First-principles data

crystal; space group; system; functional; result
molybdenum disulfide; -; two-dimensional crystal; DFT (LDA); near-Fermi-level density of states (DOS, window half-width ≈ 0.2 eV) 0.427 states/eV per atom
CoZnO2 (cobalt zinc oxide); P-6m2; -; DFT-PBEsol; "near-Fermi-level density of states (DOS, window half-width ≈ 0.2 eV) 0.500 states/eV per atom; spin polarization near the Fermi level -90.51 %"
GeCSi6; R3; -1% biaxial strain in the (0001) plane; DFT-r2SCAN; "near-Fermi-level density of states (DOS, window half-width ≈ 0.2 eV) 0.118 states/eV per atom; E(ε) − E(0) 2.310 meV atom⁻¹; mean in-plane normal stress in the tension-positive convention -2.186 GPa"
intermetallic WNbCo6; P4/mmm; -; DFT-r2SCAN; near-Fermi-level density of states (DOS, window half-width ≈ 0.2 eV) 0.866 states/eV per atom